First-principles data

compound & symmetry & case & method & remark & result \\
\hline
Co_i in amorphous Ta$_{2}$O$_{5}$ & - & mean over cells' lowest sites & HSE06 on r2SCAN geometries & not checked against measurements; a learned potential made the glass; charge or spin leaves the guest in some cells; an electronic state is unsure & (+/0) CTL above the VBM 4.46 eV \\
diamond (C) & - & point defect Tc$_\text{C}$, net spin 1 μB at charge 0 and 0 μB at charge -1 & DD-r2SCAN & - & (0/−) CTL above the VBM 3.13 eV; (0/−) CTL below the CBM 2.46 eV \\
Ni_i in amorphous GeO$_{2}$ & - & mean over cells' lowest sites & DD-PBE0 on r2SCAN geometries & not checked against measurements; a learned potential made the glass; charge or spin leaves the guest in some cells; this method may prefer other sites & (3+/2+) CTL above the VBM 0.40 eV \\
N$_{5}$Ta$_{3}$ & Cmcm & point defect Pb$_\text{Ta}$, on the 8f site with 6 N neighbours at a mean 2.09 Å & DD-RSH-CAM & spin-orbit coupling matters here, and is left out; this method missed its lab check & (3+/−) CTL above the VBM 1.13 eV; (3+/−) CTL below the CBM 1.18 eV \\
AlAs$_{4}$In$_{3}$ & P$\bar{4}$3m & point defect Ag$_\text{i}$, an ordered alloy & DD-RSH-CAM + a hydrogenic model with r2SCAN's band mass & a lower state may be missing; spin-orbit coupling matters here, and is left out; less sure for a partly filled d or f shell; this method missed its lab check & (+/0) CTL above the VBM 1.15 eV; (+/0) CTL below the CBM 0.00 eV \\
wurtzite AlN & P63mc & Mg on Al's site next to Mg on Al's site, in its lowest form at each charge & HSE06 & not checked against measurements & (0/−) CTL above the VBM 0.49 eV; pressure coefficient of ε(0/-1) − E$_{V}$ -3 meV/GPa; rate of change with pressure of E$_{C}$ − E$_{T}$ for the (0/-1) level 47 meV/GPa \\
4H-CSi & - & (V$_\text{C}$–N$_\text{C}$) defect complex, on the hexagonal site of C and the quasi-cubic site of C, net spin 0 μB at charge +3 and 1 μB at charge +2, in a metastable form at charge +2 & DD-r2SCAN & the pair isn't bound at some charges & (3+/2+) CTL above the VBM 1.24 eV; (3+/2+) CTL below the CBM 2.26 eV \\
Al$_{2}$MgO$_{4}$ spinel & Fd$\bar{3}$m & point defect Au$_\text{i}$ & HSE06 & a lower state may be missing; spin-orbit coupling matters here, and is left out; less sure for a partly filled d or f shell; a charge may not be stable; an unsure finite-size correction; the carriers may be the host's own; the host's gap may be too narrow; this method missed its lab check & (5+/4+) CTL above the VBM 0.03 eV; (5+/4+) CTL below the CBM 7.15 eV \\